Simulation summary

[DFT-r2SCAN] Mn-Ga compound Mn5Ga8 (space group #160): density = 6.97 g/cm³, energy above competing phases = 112 meV/atom, cohesive energy = 3.08 eV/atom, states at Fermi level = 0.37 per eV per atom